According to optB86b-vdW, Zn5Se4I2 in P-4m2 has a magnetic moment of 0.00 μ_B/atom. At the r2SCAN level, NaCuF4 in I4/mcm, no. 140 shows an εs of 5.0. According to r2SCAN, Rb4Au7Tl2 in R-3m, no. 166 has a V/N of 31.6 Å³/atom. At the r2SCAN level, Th2COCl2 in P-4m2, no. 115 shows a mass per unit volume of 7.84 g/cm^3, an E_hull (compound itself excluded from the hull) of -35 meV per atom and a cohesive energy of 6.54 eV per atom.